DFT results

formula & symmetry & system & method & remark & result \\
\hline
amorphous indium zinc oxide (1:3 In:Zn) with one O replaced by Cl & - & oxygen position formerly bound to zinc at 1.95, 1.98 and 2.01 Å and indium at 2.22 Å, Fermi level at the bottom of the conduction band, relative to half a molecule each of Cl$_{2}$ and O$_{2}$ & r²SCAN & a learned potential made the glass; not checked against measurements; one site in one model & E$_{f}$ (q = +1) 1.62 eV \\
bare Al(111) & - & Cl atom (in Cl2MoO2; bonded to Mo, and to Al of the surface) of reacted MoO2Cl2 (split into ClMo (on Al), 2 × O (on Al) and Cl (on Al)), coverage 0.91 per nm² & RPBE ΔSCF on r2SCAN+rVV10 geometries & not checked against measurements; other products may be lower & ΔBE(Cl 2p3/2) vs. Cl bonded to Mo in MoO$_{2}$Cl$_{2}$(g) (adsorbate-free surface work function Φ added) -3.60 eV \\
clean (010)-oriented β-Ga$_{2}$O$_{3}$ slab & - & reaction Ga* + TaCl5(g) → [1 Ta in Ga's place, with 2 Cl adsorbed]* + GaCl3(g) at a top Ga atom (originally bonded to 3 O), 1.37 nm² supercell & r2SCAN+rVV10 & not checked against measurements; the surface is metastable, as it has a lower form & reaction energy ΔE of the surface conversion -4.32 eV \\
P2* → 2 P* on Si-terminated tetragonal WSi$_{2}$(112) & - & - & optB88-vdW//rev-vdW-DF2 & not checked against measurements; the surface itself rearranges & reaction energy with each species adsorbed separately -0.32 eV \\
gaseous Te(SH)2 & - & name: bis(sulfanyl)tellurium & CCSD(T)//ωB97X-D3(BJ) & not checked against measurements & vertical ionization potential 8.79 eV; adiabatic ionization potential 8.32 eV; adiabatic electron affinity 1.40 eV; E(neutral) − E(anion) at the anion's equilibrium geometry 2.51 eV \\
surface-hydroxylated m-ZrO$_{2}$($\bar{1}$11) (4.5 OH_br/nm²) & - & C atom (bonded to H and 2 C) of intact adsorbed acetylacetone (enol), 0.75 nm⁻² coverage & HSE06 ΔSCF on r2SCAN+rVV10 geometries & its lab check passed, but had no case like this; at best metastable, as a reacted form is lower; a bond of the surface opens & C 1s binding energy (referenced to the vacuum level of the adsorbate-free surface, calibrated to one measured line) 289.29 eV \\
the aqueous oxidation of the Ge-Si bond of Ge(SiH3)2(OH)-SiH3 (a cluster model of SiGe) by peracetic acid & - & 3 further explicit waters, etchant at 1 mol/L, multistep oxidation & ωB97M-V/C-PCM//B3LYP-D4 & this method missed its lab check & G(reactant complex) − G(separated reactants) at 25 °C 21.3 kJ/mol; Gibbs energy of the uncleaved intermediate referenced to infinitely separated reactants at 25 °C 53.2 kJ/mol; Gibbs energy of the second transition state relative to the separated reactants (Ge-O forms, Ge-Si breaks and O-O breaks, 25 °C) 69.4 kJ/mol; G$_{rel}$ of the product complex (25 °C, reference: infinitely separated reactants) -424.1 kJ/mol \\
p(2×2)-O/Ir(111) (0.25 ML, fcc hollow) & - & Cl atom (in Cl3Si; bonded to Si, and to Ir of the surface) of reacted Si2Cl6 (split into Cl2Si (on Ir and O), Cl3OSi (with O from the slab, on Ir) and Cl (on Ir)), 0.98 nm⁻² coverage & PBEsol ΔSCF on r2SCAN+rVV10 geometries & its lab check passed, but had no case like this; other products may be lower & Cl 2p3/2 binding energy (referenced to the Fermi level, calibrated to one measured line) 199.57 eV \\
elementary step HCN* + * → CH* + N* on RuAl(100) with Al termination & - & - & RPBE//rev-vdW-DF2 & - & barrier height from the adsorbed reactant to the transition state 1.70 eV; E$_{a}$,app (from the gas-phase reactant) 0.90 eV \\
quartz (silica) & P3$_{2}$21 & Pb$_{Si}$, lowest-energy configuration for each charge state & HSE & the supercell may bias an open shell's anisotropy; not checked against measurements & ε(0/-1) − E$_{VBM}$ at ΔV/V = -1.5% (hydrostatic) 4.668 eV; ε(0/-1) − E$_{VBM}$ at ΔV/V = +1.5% (hydrostatic) 4.574 eV; CTL (0/-1) referenced to the valence band edge, -2% in-plane biaxial strain on (001) 4.730 eV; Fermi level above E$_{V}$ at which the stable charge state changes between 0 and -1, for the lowest-energy defect orientation at -1% strain under uniaxial stress along [100] 4.636 eV; Fermi level above E$_{V}$ at which the stable charge state changes between 0 and -1, for the lowest-energy defect orientation at +1% strain under uniaxial stress along [100] 4.567 eV \\
substitutional tungsten on an ruthenium site in a-Ru$_{70}$Ta$_{30}$ & - & avg. over sites & r²SCAN & a learned potential made the glass & Bader charge of W 0.43 e; volume of the Bader basin of W 14.8 Å^3; magnetic moment of W 0.0 μ_B; first-neighbour distance of the W atom 2.49 Å \\
sinoite (disilicon dinitride oxide) & - & Se$_{O}$ & DD-RSH-CAM & the host's gap may be too wide & (0/+1) level relative to the valence band maximum 1.60 eV; (0/+1) level's depth below the conduction band minimum 6.51 eV \\
O vacancy near the amorphous Al$_{2}$O$_{3}$/amorphous SiO$_{2}$ interface & - & 3.7 Å deep in the a-Al$_{2}$O$_{3}$ layer measured from interface 1, bonded to 3 Al & TASK & one site in one model; includes a wider rearrangement of the stack; not converged with the cell's size; a lower structure may be missing; the same calculation in HSE06 missed its lab check & Hubbard U of the defect level, U_eff, with q = +1 as the middle charge state -1.74 eV \\
gaseous CHFClI & - & name: chlorofluoroiodomethane & B2GP-PLYP-D3(BJ)//ωB97X-D3(BJ) & not checked against measurements & adiabatic EA (anion relaxes to weakly associated fragments) 1.34 eV \\
fluorinated α-Al$_{2}$O$_{3}$(0001) surface bearing 15.3 bridging F/nm², after 2.9 O/nm² were each substituted by 2 F & - & 1.37 nm² supercell & HSE06//r2SCAN+rVV10 & a rebuilt layer, which a real surface needn't reach & ΔV$_{vac}$ relative to the unmodified surface, referenced to the bulk-like potential in the slab interior 1.02 eV \\
the reaction Si2H6* → SiH3SiH2* + H* on Si-terminated CoSi2(111) precovered with 16.1 Si per nm² & - & 1.12 nm² cell & optB88-vdW//rev-vdW-DF2 & the same calculation in rev-vdW-DF2 missed its lab check on clean surfaces' barriers & barrier height from the adsorbed reactant to the transition state 0.64 eV; reverse E$_{a}$ relative to isolated adsorbed products 1.57 eV; E$_{a}$,app (from the gas-phase reactant) 0.22 eV \\
As substituting for Si at the Σ13 (510)[001] symmetric tilt grain boundary in diamond-cubic Si & - & charge state 0, single solute atom in a 1.51 nm² boundary cell & HSE & not checked against measurements; a carrier is delocalized, so it depends on the cell's size & min E$_{seg}$ vs. substitutional solute in bulk Si (E$_{seg}$ < 0: segregation favored) -0.26 eV \\
the gas-phase dissociation SiH(OMe)2 → Si(OMe)2 + H & - & - & PBE0-D3(BJ)//ωB97X-D3(BJ) & not checked against measurements & dissociation energy at 0 K 1.78 eV \\
OSG (SiCOH) with two methyl groups per three Si atoms (modeled as Si$_{27}$C$_{18}$O$_{45}$H$_{54}$) & - & one Cl2 molecule, most stable site in a single supercell, center 2.81 Å from the nearest unperturbed host atom, shortest guest–host distance d(Cl–O) = 2.67 Å, static & r2SCAN+rVV10 & the glass is a bond-switching model; for the intact gas, which may also react with the glass & net Bader charge on the molecule -0.03 e; molecular bond length 1.995 Å; maximum host-atom displacement 0.30 Å; ΔE$_{strain}$ of the amorphous host 0.04 eV \\
amorphous phase of In-Ga-Zn-O with 1:3:6 cation stoichiometry & - & Ga atom (neighbours O at 1.89, 1.90, 1.92 and 1.92 Å; nearest metal Zn at 2.88 Å; 1.65 Å from the defect) at an O vacancy (charge +1; the missing O was bonded to 1 In, 2 Ga and 1 Zn; nearest metals Ga at 1.7 Å, Zn at 1.9 Å, In at 2.5 Å, Ga at 2.7 Å and Ga at 3.0 Å) & r²SCAN & a learned potential made the glass; it may ionize in a larger cell; this form is never the stable one in HSE06 & l = 0 component of the spin population in the atom's PAW augmentation sphere 0.023 electrons; p-electron spin moment of the atom within its PAW sphere 0.017 electrons; d-orbital spin population in the atom's PAW sphere 0.007 electrons \\
tetragonal ScCo$_{2}$Si$_{2}$ & I4/mmm & r2SCAN lattice parameters and atomic positions & PBEsol + Boltzmann transport with a constant mean free path & the same calculation in r2SCAN missed its lab check & Hall carrier density at 295 K from the absolute value of the average Hall coefficient 3.18 ×10²² cm⁻³; Hall mobility at 295 K divided by the mean free path in nm 1.42 cm²/Vs \\
bare (101)-oriented anatase TiO$_{2}$ substrate & - & ordered monolayer of the thiol C10H5F17S (R-SH → RS* + H*, R = 1H,1H,2H,2H-perfluorodecyl, H* on a surface anion) & BEEF-vdW on rev-vdW-DF2 geometries & not checked against measurements; a small difference, which magnifies errors; at one density or more, protons moved, so the layer isn't quite the equation's product & grafting energy per additional molecule between grafting densities of 2.07 and 2.58 nm⁻² (negative = favourable) -1.6 eV; grafting energy per additional molecule between grafting densities of 2.58 and 3.45 nm⁻² (negative = favourable) -1.1 eV \\
amorphous In-Ga-Zn oxide (In:Ga:Zn = 2:2:1) & - & O atom (bonded to 1 In, 1 Ga and 1 Zn; 3.25 Å from the defect) at interstitial H (charge -1; as a hydroxyl; nearest metals In at 2.6 Å, In at 2.6 Å, In at 2.7 Å, Ga at 2.8 Å and In at 2.8 Å) & LAK on r2SCAN geometries & such values missed their lab check; a learned potential made the glass; it may ionize in a larger cell; metals trap two of the electrons, and in HSE06 such forms are almost never as stable as charge +1 & ¹⁷O quadrupolar coupling constant C_Q 3.74 MHz \\
amorphous ternary oxide containing gallium and zinc in a mole ratio of 1 to 2 & - & Zn atom (neighbours O at 2.01, 2.03 and 2.15 Å; nearest metal Zn at 2.90 Å; 1.8 Å from the defect) with the most spin in its sphere at an O vacancy (charge +1; the missing O was bonded to 4 Zn; nearest metals Zn at 1.8 Å, Zn at 2.4 Å, Zn at 2.5 Å, Zn at 2.5 Å and Ga at 3.2 Å) & HSE06 on r2SCAN geometries & not checked against measurements; a learned potential made the glass; the isotropic part lacks core polarization; this form is never the stable one in HSE06 & ⁶⁷Zn isotropic hyperfine parameter A$_{iso}$ 559 MHz; principal ⁶⁷Zn hyperfine coupling constant of smallest magnitude 549 MHz; principal ⁶⁷Zn hyperfine coupling constant of intermediate magnitude 550 MHz; largest-magnitude principal component of the zinc-67 hyperfine interaction 576 MHz \\